First-principles data

B2 CaPd, (110) surface, film 14.7 angstroms in thickness; r2SCAN+D3(BJ)-ATM; density of states within about 0.2 eV of the Fermi level: 0.351 states/eV per atom
LaRu2SiAs in I4mm, (100) surface, 12.6 Å film; r2SCAN; work function: 4.01 eV
rhombohedral Sr2P (strontium phosphide) in R-3m; r2SCAN-L; density of states within about 0.2 eV of the Fermi level: 0.488 states/eV per atom; mean Fermi velocity: 3.595 10⁵ m/s
rhombohedral TiIr2RhAl4 intermetallic in R-3m; LDA (remark: not the ground state; doubtful: it includes the strain energy of another functional's geometry); formation energy: -0.83 eV per atom
triclinic SrNi10Au2B6 (strontium nickel gold boride) in P1, dopants close together; r2SCAN+SOC (remark: doubtful: it includes the strain energy of another functional's geometry); interaction energy of the pair (negative for attraction): -0.077 eV
trigonal BaHfAs2O8 in P-3; MACE-MPA-0 (machine-learned potential); formation energy: -2.37 eV per atom
CuGeSiP3 in Cm, (010) surface, 5.6 Å film; r2SCAN; density of states within about 0.2 eV of the Fermi level: 0.371 states/eV per atom
monoclinic Sc3InGa2N6 (scandium indium gallium nitride) in Pm, P on the N site (next to 3 Ga and 3 Sc), 1 out of 12; HSE06; theoretical widest gap near the Fermi level: 1.602 eV; theoretical gap between filled and empty levels: 1.602 eV
TiHfS4 in C2/m; r2SCAN+D3(BJ); volume: 20.6 Å³ per atom
Sr2La2CoTe2O12 in R-3; r2SCAN; bulk modulus: 113 GPa
trigonal Mn3Se4Te2 in P3m1; HSE06; largest spin moment on one atom: 3.915 μB
MgYAg6 in C2/m, neutral Ag vacancy (next to 8 Ag, 1 Mg and 3 Y), 32-atom cell; r2SCAN+SOC; density of states within about 0.4 eV of the Fermi level: 0.386 states/eV per atom
tetragonal BaMg2AuSi (barium magnesium gold silicide) in I4mm, In on the Au site, 1 out of 5; r2SCAN; density of states within about 0.4 eV of the Fermi level: 0.374 states/eV per atom
BaSr2RhO5 in Immm, (100) surface, 3.8 Å film; HSE06; electron affinity: 2.00 eV
orthorhombic CoNi2B (cobalt nickel boride) in Cmcm, (110) surface, film 12.9 angstroms in thickness; r2SCAN (remark: doubtful); work function: 4.71 eV
Ta3W intermetallic, (110)-oriented film, thickness ~9 Å, Re replacing the outermost W atoms; HISS; work function: 4.90 eV